Formula	Symmetry	Theory	Surface energy σ [J/m^2]
(1-11)-oriented triclinic P4S10 surface	P-1	r2SCAN+D4	0.12
(112)-oriented tetragonal Li2HgSnTe4 surface	I-42m	r²SCAN	0.33
(112)-oriented tetragonal MoZnAl2 surface	I4/mmm	r²SCAN	1.94
(010)-oriented orthorhombic Ho2Th surface	Immm	r²SCAN	1.11